First-principles data

Crystal & System & Theory & Remark & M$_{tot}$ (spin) for charge state 0 [Bohr magnetons] & Minimum bond length at the C atom (C–C bond), charge state 0 [angstrom] & Intrinsic atomic orbital charge, C atom, q = 0 [e] \\
\hline
C at the Si site near the SiO$_{2}$/polar 4H-SiC interfaces, model no. 3 & 3.2 Å into 4H-SiC from interface 1 (Si face, (0001), 4H-SiC/SiO$_{2}$), site bonded to 4 C & HSE06 & one site in one model & 0.00 & 1.645 & 0.10 \\